First-principles data

formula; space group; system; functional; average Bi 4f7/2 screening shift [eV]
intermetallic Na2SnBi; P4/mmm, no. 123; element: Bi; r²SCAN; -0.30
Bi2InSe4 (bismuth indium selenide); R-3m, no. 166; element: Bi; r²SCAN; -0.09